DFT results

When CsCl-type ErAu is calculated with r²SCAN, the density ρ is 13.66 g/cm^3, the formation energy with respect to competing phases is 31 meV per atom and the total DOS at the Fermi energy is 0.45 per eV per atom.